{"formula": "first transition state in the aqueous cleavage of the Ge-S bond of Ge(OH)3-SGeH3 (a cluster model of sulfur-passivated germanium) by H2O2 (keeping its O-O bond)", "case": "3 further explicit waters, etchant at 1 mol/L, associative path; at this point: Ge-O forms and 2 H transfers", "xc": "ωB97M-V/SMD//B3LYP-D4", "Wiberg bond order between the central Ge and the leaving S": 0.88, "IAO charge on the central Ge atom [e]": 1.48, "charge of the departing S atom in the intrinsic atomic orbital basis [e]": -0.50, "Wiberg bond index of the forming Ge–O bond": 0.46}
{"formula": "transition state in the aqueous cleavage of the Ge-S bond of GeH2(OH)-SGeH3 (a cluster model of GeS2) by HCl", "case": "3 further explicit waters, etchant at 1 mol/L, its parts already together, direct path with no adduct; at this point: Ge-Cl forms, Ge-S breaks and H transfer", "xc": "ωB97M-V/SMD//B3LYP-D4", "Wiberg bond order between the central Ge and the leaving S": 0.16, "IAO charge on the central Ge atom [e]": 0.97, "charge of the departing S atom in the intrinsic atomic orbital basis [e]": -0.62, "Wiberg bond index of the forming Ge–Cl bond": 0.73}